Compound  Space group  Case  Method  Mean E_B(Se 3d5/2) with the core hole included [eV]  Maximum Se 3d5/2 BE difference between sites [eV]
TiH2Se4  P2_1  element: Se  r2SCAN, with a core hole  54.27  1.80